Simulation summary

With r²SCAN, we obtain for Mo incorporated on the Pb sublattice in rhombohedral O<sub>6</sub>Pb<sub>2</sub>TiZr (#160) (substitutional site 3a, coordination number 9 with O ligands, mean bond length at the site 2.77 Å) (remark: a lower state may be missing; the spin is unsure) a local moment on the Mo atom (charge -2, in its PAW sphere) of 1.78 μB and a local moment on the Mo atom (charge -3, in its PAW sphere) of 1.07 μB.
Calculations on the Mo interstitial in tetragonal BaO<sub>3</sub>Ti (#99) with r²SCAN (remark: the perfect host is probably unstable at 0 K; the spin is unsure; a lower state may be missing) yield a local moment on the Mo atom (charge +5, in its PAW sphere) of 0.70 μB, a local moment on the Mo atom (charge +4, in its PAW sphere) of 1.37 μB, a local moment on the Mo atom (charge +3, in its PAW sphere) of 2.18 μB, a local moment on the Mo atom (charge +2, in its PAW sphere) of 2.76 μB and a local moment on the Mo atom (charge +1, in its PAW sphere) of 2.49 μB.
With r²SCAN, we obtain for the Mo interstitial in trigonal FOY (remark: the spin is unsure; a lower state may be missing; this charge state isn't settled) a local moment on the Mo atom (charge +5, in its PAW sphere) of 0.78 μB, a local moment on the Mo atom (charge +4, in its PAW sphere) of 1.48 μB, a local moment on the Mo atom (charge +3, in its PAW sphere) of 0.77 μB and a local moment on the Mo atom (charge +1, in its PAW sphere) of 0.86 μB.
Calculations on Mo incorporated on the Mg sublattice in normal spinel Al<sub>2</sub>MgO<sub>4</sub> with r²SCAN (remark: the spin is unsure) yield a local moment on the Mo atom (charge -2, in its PAW sphere) of 3.11 μB.